First-principles data

Task: estimate the r²SCAN result for ordered MgS0.6Te0.4 (Immm).
Answer: volume per atom 21.1 Å^3/atom

Task: estimate the PET-OMat-S (machine-learned potential) result for Mg2Pd3Sn (P-3m1).
Answer: volume per atom 16.9 Å^3/atom

Task: estimate the HSE06 result for a film, in (010) orientation, of Ti3V2C5 (≈8 Å thick, Ti → Ta substitution at the outermost Ti sites).
Answer: calculated band-gap energy 0.00 eV

Task: estimate the optB88-vdW result for substitutional Bi on the Te site (Bi_Te) (site 1 of 3) in W3MoS5Te3 (P3m1) (substitution level 1/9) (remark: doubtful: it includes the strain energy of another functional's geometry).
Answer: ΔE_sub 0.94 eV

Task: estimate the r²SCAN result for Zr2ZnN (Cmcm).
Answer: K0 150 GPa

Q: What does PBEsol give for Ca2SnS4 (Pbam)?
A: The volume per atom is 22.2 Å^3/atom.

Q: What does HSE06 give for a neutral As antisite on the Al site (As_Al) (next to 1 As and 3 P) in Ga4Al3P3As4 (Cm) (28 atoms/cell)?
A: The mean outward displacement of first-shell atoms from the defect site is 0.129 Å and the largest displacement of a host atom is 0.147 Å.

Task: estimate the HSE06 result for the (001) surface of SrTiF6 (Fm-3m) (12.8 Å film).
Answer: surface energy per unit area 0.27 J/m^2

Q: What does optB88-vdW give for Ti3Zn3N (Fd-3m)?
A: The DOS near EF (about ±0.4 eV) is 0.734 states/eV per atom.

Q: What does Stillinger-Weber (force field) give for ZnHg5Te6 (P31m)?
A: The arithmetic mean of the Voigt and Reuss shear moduli is 15.30 GPa, the VRH Young's modulus is 41.12 GPa, the highest phonon frequency at q = 0 for the cell used in the calculation is 249.8 cm^-1, the ΔE_mix vs. P63mc ZnTe and P63mc HgTe is 2.998 meV per atom, the Voigt-Reuss-Hill Poisson ratio ν_VRH is 0.344 and the polycrystalline P-wave velocity is 2.881 km s⁻¹.

Task: estimate the AM05 result for substitutional P on the S site (P_S) in roquesite (CuInS2) (substitution level 1/16).
Answer: calculated energy gap between occupied and unoccupied states 0.000 eV

Q: What does PET-OMAD-S (machine-learned potential) give for a neutral Mg vacancy in MgSc2Ru4Al (P4/mmm) (32-atom cell, from the pure elements)?
A: The energy of formation is 3.33 eV.

Task: estimate the r²SCAN+SOC result for ordered Sn0.25Ge0.75(001) (Cmcm) (hydrogen-terminated film, 4.2 Å thick).
Answer: surface energy referenced to the bulk and molecular H2 0.343 J/m^2

Task: estimate the MACE-MPA-0 (machine-learned potential) result for a neutral Pd antisite on the Mg site (Pd_Mg) (next to 4 Hf, 2 Mg and 8 Pd) in Mg3HfPd4 (I4/mmm) (32 atoms per supercell, pure elements as reference).
Answer: energy of formation 0.45 eV

Q: What does optB88-vdW give for substitutional K on the Cs site (K_Cs) in Cs2WClBr5 (I4mm) (substitution level 1/8)?
A: The DOS near EF (about ±0.4 eV) is 0.842 states/eV per atom.

Task: estimate the r²SCAN+D3(BJ) result for a sheet of SnAsSe3 (R3m) (1 layer).
Answer: DOS near EF (about ±0.2 eV) 0.501 states/eV per atom

Task: estimate the PBEsol result for K2VBr6(111) (Fm-3m) (11.7 Å slab).
Answer: DOS near EF (about ±0.2 eV) 0.714 states/eV per atom, spin polarization P close to the Fermi level 100 % and maximum site-projected spin moment 1.052 μ_B

Task: estimate the TM result for a neutral H interstitial (H_i) in Ti6BP2 (P-62m) (27 atoms/cell).
Answer: DOS near EF (about ±0.4 eV) 0.469 states/eV per atom

Task: estimate the HSE06 result for Zr substituting for Mo in Mo3Al2C (P4132) (1 in 12).
Answer: ΔE_sub -1.21 eV

Q: What does r²SCAN give for Sc2CoSiGe(010) (C2/m) (7.8 Å slab)?
A: The mean nearest-neighbor separation is 2.436 Å, the vertical distance between the film's topmost and bottommost nuclei is 6.405 Å and the minimum distance between any two atoms is 2.145 Å.

Q: What does HSE06 give for AgInS2(100) (Pmn21) (8.2 Å slab)?
A: The EA is 4.32 eV.

Task: estimate the HISS result for Rb2CoNi2S4 (Fmmm).
Answer: calculated largest spacing between adjacent energy levels near the Fermi level 2.823 eV, calculated energy gap between occupied and unoccupied states 2.823 eV and maximum site-projected spin moment 1.055 μ_B

Q: What does r²SCAN+rVV10+SOC give for substitutional N on the S site (N_S) (next to 1 Co and 3 Ni) in FeCoNi4S8 (I-4m2) (substitution level 1/16)?
A: The DOS near EF (about ±0.4 eV) is 0.504 states/eV per atom.

Task: estimate the r²SCAN+rVV10 result for the (100) surface of YCo2AlC (Cmcm) (5.7 Å film).
Answer: work function 4.32 eV